formula	symmetry	theory	occupied Te 5s band centre relative to E$_{F}$ [eV]	number of electrons in occupied 5p states per Te atom	occupied Te 5p band centre relative to E$_{F}$ [eV]
Na$_{3}$MnNp$_{2}$Te$_{6}$	C2/m	r2SCAN+rVV10	-10.59	4.7	-2.17